First-principles data

monoclinic hafnia, substitutional phosphorus on the hafnium site, total spin moment of 1 μB in the 0 charge state and 0 μB in the -1 charge state by DFT-HSE06 (remark: one charge is never the lowest (negative U); such values missed their lab check) => emission FWHM at 0 K for electron capture in charge state 0 0.63 eV
4H-silicon carbide, carbon self-interstitial, total spin moment of 0 μB in the +2 charge state and 1 μB in the +1 charge state by DFT-HSE06 (remark: such values missed their lab check) => emission FWHM at 0 K for electron capture in charge state +2 0.41 eV
β-silicon nitride, substitutional hafnium on the silicon site, total spin moment of 0 μB in the 0 charge state and 1 μB in the -1 charge state by DD-r2SCAN (remark: such values missed their lab check) => emission FWHM at 0 K for electron capture in charge state 0 0.49 eV, free-to-bound emission linewidth at 0 K (hole capture in charge state -1) 0.60 eV